r2SCAN+rVV10 run on trigonal Zn3BeTe4 (zinc beryllium telluride) (space group P3m1), (11-20) surface finished: ionization potential = 5.5 eV